DFT results

Q: What does r²SCAN give for SrGa2SnO6 (R-3)?
A: The 298 K rms displacement ⟨u_c²⟩^(1/2) of strontium atoms is 0.071 Å, the √⟨u_⊥c²⟩ of Sr at 298 K is 0.101 Å, the 298 K rms displacement ⟨u_c²⟩^(1/2) of gallium atoms is 0.082 Å, the √⟨u_⊥c²⟩ of Ga at 298 K is 0.060 Å, the 298 K rms displacement ⟨u_c²⟩^(1/2) of tin atoms is 0.082 Å and the √⟨u_⊥c²⟩ of Sn at 298 K is 0.054 Å.

Task: estimate the r²SCAN result for Sr2CeIrO6 (P2_1/c).
Answer: square root of the a-axis mean-square displacement of Ir at 298 K 0.055 Å, b-axis RMS displacement of Ir at 298 K 0.054 Å, 298 K rms displacement ⟨u_c²⟩^(1/2) of iridium atoms 0.055 Å, square root of the a-axis mean-square displacement of O at 298 K 0.092 Å, b-axis RMS displacement of O at 298 K 0.094 Å and 298 K rms displacement ⟨u_c²⟩^(1/2) of oxygen atoms 0.093 Å